{"formula": "alpha-SnO", "sg": "P4/nmm", "case": "XPS Sn 3d5/2 signal", "xc": "HSE06", "BE relative to EF [eV]": 483.55}